Calculated properties

| crystal | case | functional | remark | activation barrier from the separately adsorbed reactants [eV] |
|---|---|---|---|---|
| reaction Rh(MeCp)(chd)* + O* → Rh(cyclo[CH2CHCHCHCHCH])(MeCp)* + OH* on Rh(111) precovered with 7.6 O per nm² | 1.57 nm² cell, chd: 1,3-cyclohexadiene | r²SCAN+rVV10//rev-vdW-DF2 | the same calculation in rev-vdW-DF2 missed its lab check on clean surfaces' barriers; includes a transfer of charge that depends on the cell, and is probably overstated; the layer has a lower arrangement that the search missed; the layer rearranges into a higher form than its reference, and a lower one may exist; the search may have missed a lower arrangement of the layer; the slab's lower magnetic state isn't used | 0.57 |